Formula & Space group & System & Functional & Remark & Result \\
\hline
KLaO4V & P4/nmm & interstitial helium atom & r2SCAN meta-GGA & - & binding energy of one added He atom -0.45 eV; volume that one added He atom takes up 5.5 Å³; change of the cell's net moment with one He atom added 0.00 μB \\
AsHf2PdRhSn & R3m & interstitial helium atom & r2SCAN meta-GGA & - & binding energy of one added He atom -1.07 eV; volume that one added He atom takes up 2.7 Å³; change of the cell's net moment with one He atom added 0.00 μB \\
BaHf6KN9 & P312 & interstitial helium atom & r2SCAN meta-GGA & - & binding energy of one added He atom -0.14 eV; volume that one added He atom takes up 0.7 Å³; change of the cell's net moment with one He atom added 0.00 μB \\
Ga3Si6N11 & P-62m & interstitial He & r2SCAN meta-GGA & - & binding energy of one added He atom 0.00 eV; volume that one added He atom takes up 0.0 Å³; change of the cell's net moment with one He atom added 0.00 μB \\
AgNaO4ScY & P2_1/m & interstitial helium atom & r2SCAN meta-GGA & in a cell of 32 atoms & binding energy of one added He atom -0.99 eV; volume that one added He atom takes up 6.6 Å³ \\
sodium germanate & Cmc2_1 & interstitial helium atom & r2SCAN meta-GGA & in a cell of 24 atoms & binding energy of one added He atom -0.49 eV; volume that one added He atom takes up 3.5 Å³ \\
tin(IV) carbonate & P2_1/c & interstitial helium atom & r2SCAN meta-GGA & - & binding energy of one added He atom -0.40 eV; volume that one added He atom takes up 16.7 Å³; change of the cell's net moment with one He atom added 0.00 μB \\
Cl3Eu6F11 & Pm & interstitial helium atom & r2SCAN meta-GGA & - & binding energy of one added He atom -0.08 eV; volume that one added He atom takes up 1.6 Å³; change of the cell's net moment with one He atom added 0.00 μB \\